crystal	symmetry	theory	density of states within about 0.4 eV of the Fermi level [states/eV per atom]
In4SnMgS8	R3m	OFR2	0.173